Relaxed structures from a DFT study of Cd on B's site at the As core of the 90° Shockley partial in BAs (F-43m)

They can include metastable forms and reference structures, such as a clean host or a free molecule. Learned potentials proposed many of the starting structures, and made any amorphous part.

The defect in the dipole's cell (As288B287Cd, charge -2, net moment 1 μB), relaxed in r2SCAN:
576
Lattice="16.5858 -16.6472 0.0114 18.557 16.6472 -0.0169 0 0 13.5337" pbc="T T T"
As 17.342 -14.204 0.027
B 19.25 -13.493 0.025
As 13.302 -11.441 0.019
As 19.159 -11.422 0.017
B 15.249 -10.734 0.02
B 21.074 -10.701 0.012
As 9.285 -8.676 0.014
As 15.21 -8.653 0.015
As 21.043 -8.649 0.009
B 17.166 -7.964 0.014
As 17.181 -5.888 0.014
As 22.988 -5.917 0.004
B 24.933 -5.263 0.018
B 7.255 -5.161 0.012
B 13.263 -5.174 0.009
B 19.144 -5.202 0.011
As 24.965 -3.215 0.028
As 30.653 -3.234 0
As 7.189 -3.072 0.004
As 13.338 -3.087 0.011
As 19.223 -3.129 0.012
B 21.195 -2.45 0.003
B 3.216 -2.425 0.026
B 15.35 -2.416 0.013
As 32.376 -0.381 -0.004
As 15.563 -0.342 0.028
B 17.544 0.347 0.014
B 1.002 0.355 0.04
As 17.761 2.421 0.023
As 30.08 2.377 0.043
As 6.493 2.491 0.006
As 12.056 2.554 0.025
B 19.734 3.113 0.027
B 31.994 3.128 0.034
B 13.991 3.177 0.011
As 25.863 5.13 -0.008
As 14.072 5.226 0.008
As 19.881 5.19 0.009
B 27.85 5.847 0.001
B 16.015 5.903 0.007
B 21.873 5.87 0.002
As 10.252 7.979 -0.008
As 16.052 7.963 0.006
As 21.904 7.963 0.007
B 12.193 8.633 0.009
B 17.993 8.66 0.003
B 23.865 8.691 0.023
As 12.187 10.669 0.023
As 17.977 10.73 0.003
As 23.851 10.772 0.013
B 14.11 11.367 -0.002
B 19.914 11.434 0.003
As 19.84 13.509 0.004
B 15.952 14.174 -0.002
B 26.913 -2.617 0.107
As 2.997 -0.335 0.07
B 6.743 0.397 0.078
B 25.878 2.995 0.059
B 11.597 0.571 0.299
As 27.233 -0.637 0.393
B 9.946 0.567 0.993
As 9.322 2.542 1.526
B 10.28 -5.122 1.649
As 10.301 -3.005 1.59
As 29.499 -0.564 1.57
B 7.364 5.97 1.643
As 14.446 -14.215 1.725
B 16.361 -13.499 1.724
As 16.248 -11.427 1.711
As 22.044 -11.395 1.693
B 12.266 -10.783 1.707
B 18.181 -10.728 1.708
As 12.241 -8.671 1.699
As 18.143 -8.657 1.704
As 23.933 -8.648 1.679
B 8.292 -7.962 1.706
B 14.215 -7.967 1.707
B 20.083 -7.96 1.702
B 25.875 -8.003 1.695
As 25.874 -5.976 1.706
As 14.231 -5.874 1.707
As 20.099 -5.896 1.702
As 8.29 -5.836 1.696
B 27.813 -5.341 1.747
B 16.213 -5.194 1.707
B 22.048 -5.216 1.698
As 4.241 -3.094 1.722
As 16.293 -3.114 1.71
As 22.117 -3.149 1.7
B 29.712 -2.593 1.7
B 24.071 -2.49 1.713
B 6.199 -2.36 1.731
B 12.382 -2.353 1.684
B 18.283 -2.428 1.704
As 18.479 -0.355 1.698
As 24.249 -0.407 1.688
B 20.485 0.336 1.678
B 33.251 0.343 1.697
B 14.683 0.364 1.729
As 14.883 2.44 1.708
As 20.735 2.406 1.691
As 3.649 2.457 1.709
B 28.897 2.979 1.706
B 16.839 3.125 1.71
B 22.784 3.065 1.686
B 5.523 3.198 1.688
B 11.171 3.308 1.684
As 28.839 5.116 1.692
As 16.958 5.197 1.7
As 22.862 5.159 1.689
As 11.201 5.31 1.692
B 24.868 5.828 1.7
B 13.139 5.934 1.697
B 18.922 5.891 1.699
As 13.159 7.968 1.702
As 18.962 7.967 1.698
As 24.877 7.957 1.696
B 15.09 8.655 1.698
B 20.922 8.662 1.696
As 15.075 10.708 1.699
As 20.909 10.748 1.696
B 16.995 11.418 1.695
B 22.859 11.471 1.701
As 16.924 13.485 1.692
B 18.834 14.2 1.694
As 18.63 16.291 1.705
As 27.815 -3.325 1.789
As 12.721 -0.283 1.769
B 3.971 0.379 1.772
As 26.745 2.311 1.789
As 6.036 -0.262 1.87
B 26.225 0.273 1.889
As 9.84 -0.236 3.027
B 8.348 3.28 3.249
B 9.401 -2.297 3.29
B 30.265 0.301 3.336
As 8.331 5.301 3.313
As 17.355 -14.202 3.409
B 19.258 -13.488 3.41
As 13.291 -11.451 3.398
As 19.159 -11.423 3.4
B 15.244 -10.742 3.399
B 21.077 -10.717 3.392
As 9.28 -8.684 3.395
As 15.207 -8.66 3.396
As 21.042 -8.661 3.391
B 11.251 -7.954 3.385
B 17.165 -7.967 3.395
B 22.972 -7.977 3.377
As 17.183 -5.892 3.395
As 22.976 -5.937 3.388
As 11.256 -5.834 3.368
B 24.916 -5.308 3.391
B 13.251 -5.16 3.398
B 19.144 -5.201 3.393
B 7.308 -5.107 3.397
As 24.936 -3.284 3.4
As 30.645 -3.212 3.413
As 13.306 -3.064 3.407
As 19.226 -3.129 3.392
As 7.296 -2.971 3.392
B 3.196 -2.424 3.403
B 15.336 -2.409 3.405
B 21.191 -2.444 3.391
As 21.369 -0.369 3.384
As 32.294 -0.382 3.357
As 2.976 -0.335 3.419
As 15.545 -0.335 3.44
B 17.553 0.349 3.41
B 23.336 0.29 3.382
B 1.004 0.358 3.399
B 11.781 0.396 3.442
As 17.786 2.422 3.393
As 23.717 2.354 3.415
As 29.986 2.378 3.38
As 12.014 2.482 3.372
As 6.471 2.56 3.395
B 13.959 3.143 3.391
B 19.782 3.111 3.385
B 31.946 3.115 3.381
As 25.846 5.122 3.422
As 14.057 5.208 3.389
As 19.892 5.192 3.385
B 27.844 5.834 3.391
B 16.006 5.891 3.389
B 21.882 5.873 3.384
B 10.249 5.97 3.376
As 10.252 7.992 3.387
As 16.045 7.955 3.389
As 21.914 7.968 3.383
B 12.198 8.63 3.399
B 17.986 8.656 3.388
B 23.891 8.674 3.385
As 12.193 10.657 3.416
As 17.971 10.727 3.387
As 23.884 10.789 3.382
B 14.105 11.38 3.398
B 19.907 11.429 3.385
As 19.83 13.504 3.384
B 15.943 14.18 3.382
B 26.848 -2.609 3.475
B 25.821 2.998 3.464
As 26.583 -0.603 3.709
B 6.925 0.566 3.695
B 8.568 0.56 4.403
As 9.185 2.524 4.928
As 10.289 -3.005 5.04
As 24.261 -0.543 5.014
B 7.372 5.957 5.03
As 14.422 -14.218 5.088
B 16.347 -13.506 5.092
As 16.241 -11.432 5.092
As 22.041 -11.387 5.092
B 12.286 -10.752 5.087
B 18.176 -10.733 5.091
As 12.254 -8.656 5.078
As 18.137 -8.663 5.088
As 23.937 -8.652 5.065
B 8.289 -7.967 5.088
B 14.222 -7.96 5.085
B 20.076 -7.97 5.083
B 25.874 -7.987 5.086
As 25.872 -5.958 5.094
As 14.237 -5.873 5.083
As 20.088 -5.909 5.084
As 8.289 -5.843 5.084
B 27.812 -5.316 5.111
B 16.218 -5.194 5.085
B 22.031 -5.237 5.08
B 10.273 -5.124 5.065
As 27.801 -3.291 5.136
As 22.09 -3.185 5.083
As 4.222 -3.113 5.082
As 16.301 -3.118 5.086
B 24.029 -2.562 5.082
B 29.66 -2.506 5.09
B 6.157 -2.364 5.082
B 18.288 -2.427 5.083
B 12.333 -2.348 5.12
As 18.484 -0.353 5.09
As 29.481 -0.411 5.069
B 20.46 0.342 5.075
B 33.233 0.343 5.062
B 3.85 0.375 5.123
B 14.565 0.37 5.143
As 26.981 2.338 5.109
As 14.867 2.439 5.086
As 20.717 2.413 5.083
As 3.646 2.463 5.092
B 16.835 3.12 5.075
B 22.746 3.089 5.087
B 28.964 3.077 5.09
B 5.526 3.217 5.093
B 11.122 3.179 5.06
As 11.173 5.237 5.063
As 16.956 5.195 5.079
As 22.849 5.174 5.084
As 28.883 5.167 5.08
B 13.118 5.9 5.082
B 18.922 5.887 5.076
B 24.851 5.855 5.095
As 13.147 7.948 5.088
As 18.962 7.963 5.076
As 24.87 7.968 5.081
B 15.084 8.639 5.081
B 20.921 8.656 5.075
As 15.073 10.694 5.082
As 20.905 10.74 5.073
B 16.992 11.418 5.078
B 22.852 11.457 5.069
As 16.924 13.49 5.076
B 18.838 14.201 5.076
As 18.638 16.293 5.069
As 5.8 -0.283 5.174
As 12.488 -0.259 5.241
B 27.522 0.292 5.262
As 8.675 -0.263 6.405
As 11.271 -5.854 6.749
B 9.135 -2.324 6.664
B 23.396 0.294 6.724
B 30.404 0.297 6.746
B 25.85 2.989 6.739
B 8.346 3.26 6.662
As 8.322 5.286 6.717
As 17.339 -14.204 6.792
B 19.248 -13.494 6.792
As 13.297 -11.442 6.782
As 19.157 -11.424 6.784
B 15.245 -10.736 6.784
B 21.072 -10.704 6.779
As 9.283 -8.679 6.781
As 15.208 -8.654 6.78
As 21.04 -8.653 6.776
B 11.257 -7.962 6.767
B 17.164 -7.965 6.78
B 22.974 -7.969 6.76
As 17.179 -5.89 6.78
As 22.982 -5.926 6.77
B 24.923 -5.277 6.787
B 7.255 -5.162 6.773
B 13.262 -5.175 6.774
B 19.141 -5.203 6.777
As 24.954 -3.238 6.79
As 30.637 -3.214 6.771
As 7.19 -3.072 6.768
As 13.337 -3.088 6.775
As 19.219 -3.13 6.778
B 26.891 -2.629 6.837
B 3.215 -2.425 6.791
B 15.348 -2.417 6.775
B 21.187 -2.448 6.771
As 21.387 -0.375 6.751
As 32.348 -0.376 6.761
As 2.994 -0.335 6.834
As 15.559 -0.342 6.787
B 17.537 0.347 6.767
B 0.996 0.355 6.804
B 6.744 0.396 6.845
As 17.758 2.421 6.763
As 23.727 2.356 6.76
As 30.051 2.375 6.766
As 6.494 2.491 6.774
As 12.056 2.554 6.79
B 19.729 3.114 6.753
B 31.972 3.128 6.761
B 13.991 3.177 6.775
As 25.85 5.127 6.777
As 14.073 5.226 6.775
As 19.879 5.191 6.769
B 27.843 5.842 6.768
B 10.249 5.949 6.752
B 16.016 5.902 6.771
B 21.87 5.873 6.776
As 10.251 7.979 6.76
As 16.051 7.962 6.772
As 21.903 7.964 6.769
B 12.191 8.639 6.78
B 17.993 8.66 6.769
B 23.865 8.689 6.758
As 12.182 10.678 6.795
As 17.976 10.731 6.769
As 23.852 10.771 6.758
B 14.103 11.381 6.765
B 19.914 11.434 6.768
As 19.839 13.51 6.769
B 15.941 14.181 6.764
As 27.074 -0.635 7.05
B 11.598 0.571 7.064
B 9.947 0.567 7.76
As 26.919 2.223 8.306
As 9.325 2.543 8.293
As 23.933 -8.648 8.446
B 10.283 -5.116 8.414
As 10.303 -3.001 8.355
B 12.384 -2.351 8.449
As 29.447 -0.525 8.357
B 20.424 0.33 8.44
As 20.665 2.409 8.428
B 28.935 2.961 8.428
B 22.667 3.06 8.431
B 7.364 5.969 8.41
As 24.86 7.998 8.436
As 14.423 -14.216 8.477
B 16.345 -13.501 8.482
As 16.242 -11.429 8.476
As 22.043 -11.395 8.461
B 12.26 -10.782 8.472
B 18.176 -10.731 8.474
As 12.242 -8.667 8.466
As 18.139 -8.66 8.471
B 14.214 -7.967 8.472
B 20.079 -7.963 8.468
B 25.876 -8.003 8.463
B 8.293 -7.949 8.47
As 25.874 -5.976 8.472
As 14.229 -5.873 8.473
As 20.093 -5.901 8.468
As 8.291 -5.829 8.46
B 27.803 -5.313 8.516
B 16.209 -5.196 8.472
B 22.042 -5.222 8.463
As 27.796 -3.282 8.547
As 22.105 -3.157 8.465
As 4.243 -3.097 8.484
As 16.286 -3.116 8.475
B 29.698 -2.555 8.467
B 24.061 -2.494 8.475
B 6.199 -2.361 8.496
B 18.27 -2.433 8.468
As 18.444 -0.357 8.463
As 24.204 -0.405 8.452
As 12.723 -0.282 8.534
B 33.241 0.344 8.458
B 3.969 0.378 8.538
B 14.686 0.364 8.493
As 14.887 2.439 8.469
As 3.646 2.457 8.476
B 16.845 3.124 8.466
B 5.521 3.197 8.456
B 11.174 3.308 8.452
As 28.834 5.117 8.461
As 16.958 5.196 8.464
As 22.851 5.163 8.468
As 11.203 5.311 8.459
B 13.14 5.936 8.464
B 18.921 5.89 8.462
B 24.851 5.908 8.454
As 13.159 7.972 8.47
As 18.963 7.966 8.462
B 15.09 8.657 8.463
B 20.922 8.665 8.461
As 15.073 10.712 8.463
As 20.909 10.748 8.461
B 16.994 11.42 8.46
B 22.861 11.465 8.46
As 16.921 13.488 8.456
B 18.832 14.201 8.459
As 18.623 16.292 8.467
As 6.035 -0.263 8.636
B 26.198 0.268 8.623
As 9.842 -0.235 9.795
B 8.349 3.28 10.016
B 22.971 -7.979 10.144
As 11.269 -5.814 10.135
B 9.403 -2.295 10.057
As 21.28 -0.426 10.138
As 32.305 -0.38 10.13
B 23.193 0.219 10.109
B 30.293 0.294 10.101
As 29.993 2.367 10.149
As 12.02 2.482 10.139
B 31.941 3.112 10.146
As 8.331 5.301 10.08
B 10.25 5.971 10.144
As 23.883 10.795 10.149
As 19.831 13.504 10.149
B 15.944 14.181 10.147
As 17.343 -14.203 10.173
B 19.249 -13.489 10.175
As 13.287 -11.453 10.164
As 19.156 -11.424 10.166
B 15.239 -10.745 10.165
B 21.075 -10.718 10.159
As 15.204 -8.663 10.163
As 21.04 -8.663 10.157
As 9.314 -8.637 10.162
B 17.159 -7.973 10.162
B 11.269 -7.918 10.152
As 17.174 -5.9 10.162
As 22.974 -5.939 10.153
B 24.915 -5.311 10.156
B 19.13 -5.215 10.159
B 7.308 -5.104 10.164
B 13.258 -5.148 10.166
As 24.931 -3.29 10.16
As 19.201 -3.152 10.158
As 30.643 -3.209 10.168
As 13.31 -3.057 10.175
As 7.296 -2.969 10.159
B 21.149 -2.48 10.153
B 3.198 -2.429 10.168
B 15.335 -2.406 10.173
As 2.975 -0.338 10.184
As 15.539 -0.334 10.212
B 17.54 0.349 10.183
B 1.002 0.357 10.162
B 11.784 0.396 10.21
As 23.387 2.242 10.158
As 17.774 2.423 10.162
As 6.471 2.56 10.162
B 13.967 3.141 10.159
B 19.759 3.113 10.154
As 14.06 5.207 10.155
As 19.885 5.193 10.154
As 25.857 5.391 10.176
B 16.008 5.889 10.155
B 21.871 5.881 10.151
B 27.868 5.914 10.155
As 10.253 7.994 10.154
As 16.046 7.954 10.153
As 21.912 7.974 10.151
B 12.196 8.639 10.165
B 17.989 8.654 10.154
B 23.886 8.688 10.153
As 12.19 10.671 10.18
As 17.973 10.726 10.151
B 14.105 11.384 10.16
B 19.909 11.429 10.151
B 26.826 -2.581 10.259
Cd 25.724 2.94 10.326
As 26.543 -0.565 10.549
B 6.925 0.565 10.462
B 8.568 0.56 11.17
As 24.223 -0.555 11.687
As 9.187 2.524 11.694
As 12.258 -8.65 11.845
As 23.938 -8.65 11.832
B 22.031 -5.241 11.845
B 10.277 -5.117 11.833
As 22.08 -3.192 11.845
As 10.29 -3.001 11.808
B 24.025 -2.572 11.839
B 6.158 -2.365 11.85
As 29.532 -0.441 11.835
B 20.444 0.333 11.848
B 33.249 0.342 11.829
B 11.124 3.178 11.826
As 11.174 5.237 11.83
As 16.957 5.195 11.849
As 22.846 5.174 11.839
As 28.885 5.172 11.847
B 13.119 5.899 11.846
B 18.921 5.886 11.847
B 7.372 5.958 11.797
As 18.963 7.963 11.845
B 15.085 8.637 11.845
B 20.921 8.658 11.845
As 15.076 10.692 11.843
As 20.905 10.74 11.842
B 16.995 11.415 11.843
B 22.854 11.452 11.843
As 16.928 13.487 11.839
B 18.842 14.2 11.842
As 18.646 16.293 11.838
As 14.416 -14.22 11.862
B 16.341 -13.507 11.864
As 16.239 -11.432 11.86
As 22.04 -11.386 11.858
B 12.286 -10.749 11.856
B 18.174 -10.734 11.858
As 18.135 -8.664 11.855
B 8.292 -7.952 11.858
B 14.224 -7.958 11.854
B 20.075 -7.971 11.85
B 25.875 -7.984 11.853
As 25.875 -5.954 11.86
As 14.238 -5.871 11.851
As 20.086 -5.912 11.851
As 8.291 -5.835 11.854
B 27.812 -5.305 11.882
B 16.217 -5.195 11.854
As 27.803 -3.274 11.912
As 4.223 -3.116 11.853
As 16.298 -3.119 11.856
B 29.681 -2.523 11.858
B 18.281 -2.432 11.854
B 12.335 -2.345 11.889
As 18.472 -0.357 11.866
As 5.799 -0.283 11.94
B 3.848 0.374 11.889
B 14.566 0.371 11.916
As 14.872 2.439 11.86
As 20.661 2.415 11.881
As 3.643 2.463 11.856
B 16.841 3.12 11.854
B 22.648 3.076 11.866
B 29.05 3.076 11.912
B 5.524 3.217 11.858
B 24.842 5.934 11.871
As 13.148 7.948 11.851
As 24.855 8.012 11.877
As 12.49 -0.257 12.011
B 27.604 0.225 12.126
As 27.205 2.225 12.139
As 8.674 -0.263 13.173
B 9.134 -2.324 13.432
B 8.345 3.26 13.427
B 11.259 -7.961 13.535
B 22.979 -7.963 13.527
As 11.272 -5.853 13.518
As 21.422 -0.381 13.501
B 23.472 0.298 13.471
B 30.437 0.291 13.507
As 23.751 2.363 13.494
As 8.322 5.286 13.483
B 10.248 5.949 13.518
